| crystal | space group | method | E$_{f}$ [eV per atom] |
|---|---|---|---|
| Zn$_{3}$Li | P6/mmm | r2SCAN | -0.03 |
| LiBa3CeMgCd4As7 | R3m | r2SCAN | -0.99 |
| Ca9MnO8(AsO4)2 | R-3m | r2SCAN+U+rVV10 | -2.84 |
| Hf$_{4}$AgLaBa$_{2}$O$_{12}$ | Pm | r2SCAN | -3.41 |